First-principles data

Compound & Space group & System & Method & Remark & Result \\
\hline
Ta2W2S3Se5 & P3m1 & neutral W vacancy (site 2 of 2), 48-atom cell & r2SCAN+SOC & - & density of states within about 0.4 eV of the Fermi level 0.453 states/eV per atom \\
Y2PbTe4 & C2/m & (001) surface, 13.6 Å film & BEEF-vdW & - & electron affinity 5.07 eV \\
BaYF5 & #15 & La at the Y position (La(Y)), 1 in 4 & DFT (LDA) & - & calculated widest gap near the Fermi level 6.929 eV; calculated gap between filled and empty levels 6.929 eV \\
(10-10) GaAl2C surface & #194 & 5.3 Å film & DFT-HSE06 & doubtful & work function 4.03 eV \\
(110) Nb2Rh3Zn surface & #123 & 6.1 Å film & HISS & - & calculated band gap 0.00 eV \\
Mg8Si3Ge & #221 & - & vdW-DF & - & volume 22.3 Å³/atom \\
BaBi4O6Cl2 & #139 & neutral O vacancy (V(O)) (next to 4 Bi), 26-atom cell & DFT-r2SCAN & - & density of states within about 0.4 eV of the Fermi level 0.133 states/eV per atom \\
(100) YZrAs surface & #129 & 6.1 Å film & AM05 & - & density of states within about 0.2 eV of the Fermi level 1.211 states/eV per atom \\
(010) Ca2VO4 surface & #55 & 4.6 Å film & r2SCAN+D3(BJ)-ATM & - & largest spin moment on one atom 0.871 μB \\
InGa5P4As2 & Pm & neutral Ga vacancy (site 1 of 5), 24-atom cell, from the pure elements & DFT-PBEsol & doubtful & formation energy 3.64 eV \\
(001) Al2Ge2O7 surface & #15 & 4.6 Å film & DFT-r2SCAN & - & electron affinity 2.84 eV \\
Sc3Pd2Zn & P4/mmm & (110) surface, 7.0 Å film & DFT-PBEsol & doubtful & density of states within about 0.2 eV of the Fermi level 0.753 states/eV per atom \\
GdNiBi & F-43m & neutral Ni interstitial, 24-atom cell, from the pure elements & DFT-r2SCAN & doubtful: it includes the strain energy of another functional's geometry & formation energy 1.70 eV \\
(100) SrO2 surface & #71 & 18.9 Å film & r2SCAN+D3(BJ)-ATM & - & electron affinity 1.27 eV \\
(11-20) KNaCd2Sb2 surface & #164 & 9.6 Å film & DFT-HSE06 & - & electron affinity 2.91 eV \\
CaLu2O4 & Cmcm & - & PBE0-1/3 & - & calculated widest gap near the Fermi level 6.337 eV; calculated gap between filled and empty levels 6.337 eV \\